compound & space group & system & functional & remark & result \\
\hline
CaCu2Zn2 (100) surface & I4/mmm & 4.1 Å film & DFT (PBEsol) & - & D(E) averaged from about 0.2 eV below to about 0.2 eV above E_F 0.425 states/eV per atom \\
CoGe2 & C2/m & (100) surface, 10.8 Å film & DFT (PBEsol) & - & work function Φ 4.74 eV \\
AlIrRhW & I4/mmm & - & PET-MAD-S 1.6 (machine-learned potential) & - & mean atomic volume 14.1 Å3/atom \\
ordered Mg0.75Cd0.25Te & P-4m2 & Se substitutional on Te (next to 2 Cd and 2 Mg), 1 in 16 & AM05 & doubtful: it includes the strain energy of another functional's geometry & ΔE_sub -0.47 eV \\